Calculated properties

* Ni2RhSn4 in R-3m: r²SCAN density of states at the Fermi energy 0.37 per eV per atom
* CsTl₂BS₃ in P2₁/m: r2SCAN+rVV10 calculated band gap Eg 2.09 eV
* Ba₃CuPtO₆ in C2/c: HSE largest magnitude of the magnetisation integrated over one Cu-centred atomic sphere 0.71 μB
* BiNiTe in P3m1: r2SCAN+rVV10 Ni quadrupolar coupling constant CQ (absolute value) 2.71 MHz, highest-frequency Ni NQR line 1.36 MHz, EFG tensor eigenvalue Vzz for Te 9.47 ×10²¹ V/m², electric field gradient asymmetry η at the tellurium nucleus 0.00